Calculated properties

| compound | symmetry | theory | calculated widest gap near the Fermi level [eV] | calculated gap between filled and empty levels [eV] |
|---|---|---|---|---|
| CsCu$_3$O$_2$ | P-3m1, trigonal | HISS | 3.376 | 3.376 |